Formula	System	Theory	Remark	Result
free-standing (110) slab of tetragonal (P42/nmc) HfO2 with 6 cation layers	indices based on a 3.6 × 3.6 × 5.2 Å unit cell, +3% in-plane biaxial strain, no adsorbates, symmetry imposed	r2SCAN+rVV10	not checked against measurements; keeps its phase only while its symmetry is held	surface energy (mean of both faces, relative to the equally strained crystal) 2.46 J/m2; energy relative to the bulk monoclinic (P21/c) phase without strain 912.0 meV per cation; energy above the lowest structure found for this film 249 meV per cation; magnitude of the difference between its faces' vacuum levels 0.00 eV
unsupported (111) nanosheet comprising 4 cationic layers of orthorhombic Pca21-Hf0.5Zr0.5O2	polar axis along c, alternating Hf and Zr planes, 1 OH⁻ adsorbed on the positive surface and 1 H⁺ on the negative surface per 45 Å² cell	LDA on r2SCAN+rVV10 geometries	not checked against measurements	surface energy (mean of both faces, relative to the crystal and free H2O at 0 K) 1.13 J/m2; energy relative to the bulk monoclinic (P21/c) phase and free H2O at 0 K 444.9 meV per cation; energy of the crystal that it was cut from relative to the bulk monoclinic (P21/c) phase 43.3 meV per cation; energy change from the bare film (per pair of charges put on the faces, taking up H2O, negative if favorable) -2.429 eV
a free-standing (010) film of 8 cation layers cut from polar orthorhombic (Pca21) ZrO2	polar axis c, with 2 H2O taken up on each face per 27 Å² cell	LDA on r2SCAN+rVV10 geometries	the same calculation in r2SCAN+rVV10 missed its lab check	surface energy (mean of both faces, relative to the crystal and free H2O at 0 K) -0.45 J/m2; energy change from the bare film (per H2O taken up, negative if favorable) -1.990 eV